r2SCAN + spin-orbit coupling predicts that tetragonal Sc2CoGaC (scandium cobalt gallium carbide) [#123] has an orbital moments (spins along c, Sc) of 0.002 μB, an orbital moments (spins along c, Co) of 0.072 μB, an orbital moments (spins along c, C) of -0.002 μB, an orbital moments (spins along a, Sc) of -0.001 μB, an orbital moments (spins along a, Co) of 0.050 μB and an orbital moments (spins along a, C) of 0.003 μB.
r2SCAN+U gives monoclinic NaMnGeF5 [#15] a mean spins with what they induce (Mn) of 5 μB.
r2SCAN+rVV10 gives the 155Gd Mössbauer spectrum of cubic Fr2LiGdBr6 (francium lithium gadolinium bromide) [#225] an isomer shift against a source in SmPd3 (Gd) of 0.52 mm/s and a quadrupole coupling (Gd) of 0.00 mm/s.
r2SCAN+rVV10 shifted to the HSE06 gap predicts that orthorhombic La4N2Te3 [#62] has a calculated onset above band gap of 0.54 eV, an onset of direct absorption at 10 per μm of 2.67 eV, a direct absorption at 589 nm of 1.6 per μm and an efficiency of an ideal solar cell 0.5 μm thick by direct absorption of 16.6 %.
r²SCAN gives Ca5Ga3 [I4/mcm] a plasma frequency of 2.33 eV, a rms Fermi velocity of 3.40 ×10⁵ m/s, a resistivity times mean free path of 32.7 ×10⁻¹⁶ Ω m², a lowest plasma frequency of 2.16 eV, a highest plasma frequency of 2.63 eV and a resistivity times mean free path along best axis of 26.8 ×10⁻¹⁶ Ω m².
r²SCAN gives cubic MgIr2Si (magnesium iridium silicide) [#225] a volume of 13.3 Å³ per atom.
r²SCAN gives monoclinic Mg-Ag-Au compound MgAg6Au5 [#12] a wavelength (dip in reflectance) of 410 nm and a reflectance (dip in reflectance) of 35 %.
r²SCAN gives CaPdAu5 [I-4m2] an energy of formation of -0.43 eV per atom.